Simulation summary

Compound & Space group & Case & Method & Remark & Result \\
\hline
ScCl3(C2H4) → ScCl2(C2H4) + Cl (gas phase) & - & - & PBE0-D3(BJ)//ωB97X-D3(BJ) & not checked against measurements & dissociation energy at 0 K 4.37 eV \\
V_O–2F complex near the interface of a-Al2O3 on a-InGaZn4O7 & - & in the amorphous Al2O3, 0.1 Å away from interface 1 & HISS & one site in one model; shallow levels aren't counted & equilibrium charge state over the entire bandgap of amorphous InGaZn4O7 0.00 e \\
amorphous In-Ga oxide (In:Ga = 1:1) & - & O atom (bonded to 1 In and 2 Ga at 1.88 to 2.17 Å), defect-free, quenched sample 1 & LAK on r²SCAN geometries & such values missed their lab check; a learned potential made the glass & ¹⁷O C_Q 4.01 MHz \\
adsorbed CF2C(O)CC(O)O on Cu(111) & - & - & rev-vdW-DF2 & - & nearest surface Cu distance from adsorbate O 2.01 Å; nearest surface Cu distance from adsorbate C 1.97 Å; longest intra-adsorbate O-C bond length 1.36 Å; max. C-C bond length (adsorbate) 1.49 Å; C–F bond length in the adsorbate 1.31 Å \\
clean (110) surface of molybdenum & - & surface Mo atom (bonded to 10 Mo, and to O and Si of the adsorbate; 0.1 Å above the adsorbate-free surface's top heavy atom) beside intact adsorbed Si(OEt)4, 0.89 nm⁻² coverage & r²SCAN ΔSCF on r²SCAN+rVV10 geometries & its lab check passed, but had no case like this; partly dissociated, with a bond stretched by over 18% & E_B(Mo 3d5/2) (E_F = 0, calibrated to one experimental line) 227.78 eV; Mo 3d5/2 binding energy shift relative to the substrate peak -0.11 eV; initial-state contribution to the Mo 3d5/2 core-level shift relative to the substrate peak -0.04 eV; Mo 3d5/2 core-level shift from the substrate line (final-state part only) -0.07 eV \\
interstitial Pt inside the layer in free-standing monolayer 1T-PtS2 & - & - & HSE06 & the same atoms are lower as another defect; the spin is unsure; such sites, shapes and spins missed their lab check & N_↑ − N_↓ (q = -1) 3 Bohr magnetons \\
amorphous In-Ga-Zn oxide (In:Ga:Zn = 1:1:2) & - & O atom (bonded to 2 In and 2 Zn at 1.91 to 2.20 Å), defect-free, quenched sample 3 & HSE06 on r²SCAN geometries & such values missed their lab check; a learned potential made the glass; the sign means little, as η is near 1 & ¹⁷O C_Q -1.82 MHz \\
the 180° domain wall on (21-30) in wurtzite GaN & - & an IDB* with a kink every 2½ cells, whose step moves those kinks, at +2% biaxial strain across the polar axis & LDA on r²SCAN+rVV10 geometries & not checked against measurements & γ_DW 349.5 mJ/m²; domain-wall sideways-motion barrier per unit area (entire wall advancing one step) 182.9 mJ/m² \\
pristine (100) surface of TiN & - & reaction Ru(tmm)(CO)3 → Ru(tmm)(CO)2* + CO* (Ru(tmm)(CO)3 = tricarbonyl(trimethylenemethane)ruthenium) at a full inhibitor layer of butylamine (bound by BuNH2 → C4H10N* + ½ H2; 5.6 per nm²), 1.78 nm² periodic slab model & r²SCAN+rVV10 & not checked against measurements; from a constrained structure, not a true saddle & transition-state energy relative to the separated reactants 3.57 eV; change in transition-state energy on inhibition, inhibited minus uninhibited, most favourable site on each surface 4.34 eV \\
neutral loss of SiH3O on electron ionization of gaseous AlH2(OSiH3) (products: AlH2⁺ + SiH3O + 2 e⁻) & - & - & ωB97M-V//ωB97X-D3(BJ) & not checked against measurements & thermodynamic threshold energy at 0 K 12.81 eV \\
amorphous In-Zn oxide (In:Zn = 1:1) & - & In atom (bonded to 5 O; 3.91 Å from the defect) at an O vacancy holding two H (charge 0; as two H on metals; the missing O was bonded to 4 In; nearest metals In at 2.1 Å, In at 2.2 Å, In at 2.2 Å, In at 2.3 Å and Zn at 3.5 Å) & LAK on r²SCAN geometries & such values missed their lab check, which had only other elements; a learned potential made the glass & C_Q(¹¹⁵In) 205 MHz \\
Mo3Se4 & R-3 & r2SCAN structure & PBEsol + Boltzmann transport with a constant mean free path & not checked against measurements & orbital magnetoresistance with the field perpendicular to the current (three-axis average, field × mean free path = 100 T nm) 4.3 %; orbital magnetoresistance with the field perpendicular to the current (three-axis average, field × mean free path = 1000 T nm) 110 %; longitudinal orbital magnetoresistance Δρ/ρ at Bℓ = 100 T nm, averaged over three axes 2.7 %; longitudinal orbital magnetoresistance Δρ/ρ at Bℓ = 1000 T nm, averaged over three axes 47 % \\
PtHg4 & Im-3m & geometry optimized at the r²SCAN level & r²SCAN+SOC + Boltzmann transport with a constant mean free path & the same calculation in r2SCAN missed its lab check & 295 K Hall concentration (unsigned, from the mean Hall coefficient) 0.230 ×10²² cm⁻³; Hall mobility at 295 K normalized to a 1 nm mean free path 6.67 cm²/Vs \\
amorphous In2O3 & - & O atom (neighbours In at 2.16 Å (which has 5 O), In at 2.20 Å (5 O), In at 2.22 Å (5 O), In at 2.28 Å (6 O); 2.6 Å from the defect) at an O vacancy (charge +2; the missing O was bonded to 3 In; nearest metals In at 2.2 Å, In at 2.6 Å, In at 2.7 Å, In at 3.4 Å and In at 3.7 Å), 1 eV broadening, energy scale calibrated to ZnO's measured peak & r²SCAN with a full core hole & such values missed their lab check; a learned potential made the glass; includes a lasting rearrangement of the glass & O K-edge XANES onset energy at σ = 0.25 Mb 531.22 eV; center of gravity of the O K-edge absorption from 528 to 548 eV 538.36 eV; 1st peak energy in O K-XANES (of 3 peaks) 533.3 eV; photon energy of O K-edge absorption peak 2 of 3 537.3 eV; E_peak (O K-edge absorption, peak 3 of 3) 541.4 eV \\
monoclinic hafnia & - & Ta interstitial defect (Ta_i), charge +2, spin 1/2, about C1 symmetry, nucleus: O with 1 Ta at 2.10 Å and 3 Hf at 2.13 to 2.21 Å, 2.1 Å from the atom with the most spin & PBEsol on HSE06 geometries & - & ¹⁷O Fermi contact term 0.36 MHz; axial component of the ¹⁷O hyperfine tensor, (A∥ − A_iso)/2 -5.11 MHz; electric quadrupole interaction constant eQV_zz/h of O-17 1.97 MHz; integrated spin magnetization in the atom's Voronoi volume 0.054 electrons \\
wurtzite Al0.67Sc0.33N with Ca on 6.25% of the cation sites and compensating vacancies on 2.08% of the N sites & - & stress-free, one quasi-random Al29Sc16Ca3N47 cell & HSE06 & not checked against measurements & cell parameter a 3.319 Å; c-axis length 4.968 Å \\
YPtSi & Pnma & r2SCAN-relaxed structure, b < a < c & LAK & - & Sharvin conductance per unit area through the (111) plane 0.512 ×10¹⁵ S/m² \\
cerium-doped tetragonal-phase Hf0.5Zr0.5O2 (P42/nmc), doping level 12.5% of cation sites & - & in-plane lattice fixed to the polar phase's (111) plane at +2% biaxial strain, most stable orientation of this phase, one Hf14Zr14Ce4O64 special quasirandom structure & r²SCAN+rVV10 & this method missed its lab check; the tetragonal cell is distorted, and is tetragonal only on average & ε_r^S (static, mean) 32.4; zero-frequency out-of-plane permittivity, strain-clamped, with the fourfold axis roughly 55° from the film normal 29.8; lowest principal low-frequency permittivity at constant strain, electronic plus ionic 21.9; ε_2^S (static, ε_1^S ≤ ε_2^S ≤ ε_3^S, principal values) 35.4; largest principal static ε_r at constant strain 40.0 \\
slab model of the orthorhombic Pca21 Hf0.5Zr0.5O2 (010) surface (free-standing, 4 cation layers) & - & polar axis: c, ordering: alternate Hf/Zr planes, surface substitution: O → 2 F, count on each face: 2 per 27 Å² cell & r²SCAN+rVV10 & the same calculation in HSE06 missed its lab check; it may have no barrier to the lower form; only metastable; the k-mesh can miss a band edge & E_vac − E_VBM(bulk) on the side with the higher vacuum level 9.96 eV; ionization energy (IE) from the bulk VBM to the lower of the two faces' vacuum levels 7.87 eV \\
Al3Sc & Pm-3m & Ga on Sc's site at the coherent twin boundary on (111), a mirror twin & PBEsol on rescaled r²SCAN geometries (VASP) & not checked against measurements & segregation energy at the site closest to the fault plane (negative = bound) -0.110 eV; ΔE_seg (most favorable site near the fault, negative = segregation favored) -0.183 eV \\
O2_i molecule in a-In-Ga-Zn-O at an In:Ga:Zn atomic ratio of 2:3:1 & - & adjacent to a void, where the charge 0 state is a triplet O2 molecule with no metal bound to either O, Fermi energy at the conduction band edge, relative to gaseous O2 & HISS & a learned potential made the glass; not checked against measurements, and a related check on crystals missed; without dispersion; one site in one model & ΔE_f (charge 0) 1.11 eV; ΔE_f (charge -1) 0.28 eV; ΔE_f (charge -2) -1.40 eV \\
the gas-phase reaction SbH2(iPr) → SbH3 + propene & - & - & ωB97M-V//PBE0-D3(BJ) & not checked against measurements & molar enthalpy of reaction, Δ_rH_m, at 298 K 87.9 kJ mol⁻¹; ΔG_r at 298 K and 1 bar 44 kJ mol⁻¹; ΔG_r at 500 K and 1 bar 13 kJ mol⁻¹; ΔG_r at 700 K and 1 bar -16 kJ mol⁻¹ \\
Al on Ti's site in a stack of amorphous Al2O3 between TiN(001) electrodes with 5.2 more O per nm² & - & 2.0 Å from the electrode's outer plane at interface 1, at a site bonded to 5 N + 1 O, 8.6×10¹³ per cm² & LAK & one site in one model; the defect moves or rebonds away from this site; includes another atom's leaving its site & Bader charge on Al 2.60 e \\
elementary step cyclo[CH2CH2CH2CH2CH2]* → cyclo[CH2CH2CH2CH2CH]* + H* on the Co(0001) surface & - & - & harmonic transition-state theory on RPBE//rev-vdW-DF2 & the reactant is unbound in this method, so this means little & log10 k_fwd (s⁻¹) at 200 °C 1.2; log10 k_fwd (s⁻¹) at 300 °C 3.1; log10 k_fwd (s⁻¹) at 400 °C 4.5 \\
low-cristobalite SiO2 (101) facet carrying trimethylsilyloxy groups at 2.4/nm² and OH at 2.4/nm² & - & O atom (in O3; bonded to O, and to Si of the surface) of reacted O3 (turned into CH3O3 (with CH3 from the slab, on Si)), 0.61 nm⁻² coverage & r²SCAN ΔSCF on r²SCAN+rVV10 geometries & not checked against measurements; one of several forms of this termination; other products may be lower & initial-state part of the O 1s XPS chemical shift relative to oxygen bonded to one neighboring oxygen in O3 vapor -2.21 eV \\
zinc-blende gallium arsenide & - & Y dopant on a Ga site (Y_Ga), neutral, defect concentration 1 × 10²⁰ cm⁻³ & PBEsol (partly with r²SCAN force constants) + T-matrix and Boltzmann transport & the same calculation in r2SCAN missed its lab check; from a small supercell, whose images affect the defect strongly & 300 K lattice thermal conductivity with phonon MFPs boundary-limited to 20 nm 4.77 W/(m·K); 300 K lattice thermal conductivity with phonon MFPs boundary-limited to 100 nm 8.43 W/(m·K); 300 K lattice thermal conductivity with phonon MFPs boundary-limited to 1000 nm 12.7 W/(m·K) \\
an isolated pair of neutral Ti and Ru atoms & - & lowest electronic state found, head-on collision, by centre-of-mass energy & scalar-relativistic LDA & not checked against measurements & distance of closest approach at 1000 eV 0.586 Å; distance of closest approach at 3000 eV 0.4037 Å \\
Si(111), with one H on each top Si atom, then modified (H replaced by Cl: 2.6 per nm²) & - & recoil ejection of Cl from the surface, kick along the outward normal to the Cl atom, which has 1 Cl-Si bond to the surface and is outermost, 1.15 nm² cell at 0 K & r²SCAN molecular dynamics & this method missed its lab check on differences between elements' cohesive energies & threshold recoil energy 4.80 eV; threshold recoil energy / frozen-atom removal energy 1.16 \\
alpha-arsenic tritelluride & C2/m & Ga dopant on an As site (Ga_As), Wyckoff letter i, multiplicity 4, first shell of 6 Te, mean neighbour distance 2.88 Å, atoms exchanged with the pure elements & rev-vdW-DF2 with HSE06 band edges & not checked against measurements & defect formation energy at mid-gap -0.29 eV; equilibrium charge state for a mid-gap Fermi level 0.00 e \\
B4 zinc oxide & - & complex formed by a N dopant on an O site and a Zn monovacancy (N_O–V_Zn), charge -2, spin 1/2, about Cs symmetry, nucleus: Zn with 1 N at 1.90 Å and 3 O at 1.98 to 2.03 Å, 1.9 Å from the atom with the most spin, mean of 2 alike & DD-PBE0 on HSE06 geometries & - & quadrupole coupling constant of ⁶⁷Zn -23.3 MHz; integrated spin magnetization in the atom's Voronoi volume 0.013 electrons \\
fluorinated (0001)-oriented alpha-phase Al2O3, fluorine areal density 15.3×10¹⁴ cm⁻² & - & ligand transfer F* + AlCl(CH3)2 → Cl* + AlF(CH3)2, which hands Cl to a top Al atom (originally bonded to 3 O and 3 F), in-plane supercell area: 1.37 nm2 & rev-vdW-DF2//r²SCAN+rVV10 & r2SCAN+rVV10 missed its lab check on barriers; a surface atom is also pulled from its site; the product has a lower form & highest overall barrier between any state and a later state, with the desorption step counted 2.60 eV \\
aqueous Si-Si cleavage reaction between NH3 and the Si(SiH3)F2-SiH3 cluster model of silicon & - & 3 additional explicit H₂O, etchant at 1 mol L⁻¹, associative reaction path & ωB97M-V/C-PCM//B3LYP-D4 & this method missed its lab check; in ωB97M-V/SMD it lies below a neighboring minimum, so is no barrier from that side & ΔG(separated reactants → TS3) at 25 °C with 2 H transfers in TS3 87.1 kJ mol⁻¹ \\